First-principles data

crystal & space group & system & functional & remark & substitutional energy [eV] \\
\hline
MgZn$_{6}$S$_{3}$Te$_{4}$ & Cm, no. 8 & I$_{Te}$ center (site 3 of 4), sublattice concentration 1/12 & MACE-MPA-0 (machine-learned potential) & - & 0.03 \\
Co4NiCu & P-6 & Pd substituting for Cu, 1 in 6 & vdW-DF2 & doubtful: it includes the strain energy of another functional's geometry & 0.04 \\
barium tetrafluorobromate (BaBr$_{2}$F$_{8}$) & I-4, no. 82 & Cl$_{F}$ center (site 2 of 4), sublattice concentration 1/32 & SevenNet-0 (machine-learned potential) & - & 1.35 \\
Ga$_{4}$TeS$_{3}$ & Cm, no. 8 & I$_{S}$ center (site 1 of 3), sublattice concentration 1/12 & rVV10 & - & 1.35 \\